Calculated properties

DFT (LDA) gives BaMg2SeS2 [Immm] an atomic volume of 22.9 Å³ per atom.
DD-PBE0 gives Ga2SeS [P3m1] a calculated smallest direct gap of 2.385 eV.
DFT (r2SCAN) gives BaSr2Pb3S6 [C2/m] a crystal density of 5.536 g cm⁻³, a mean distance to the closest neighbouring atom of 2.976 Å, a cell length a of 7.462 Å, a length of lattice vector b of 12.91 Å, a c lattice constant of 7.439 Å and a β angle of the conventional unit cell of 109.5 °.
DFT (LDA) gives Sc2SbTe [R-3m] (remark: without LO-TO splitting) a highest-frequency Γ mode without LO–TO splitting of 231 cm⁻¹.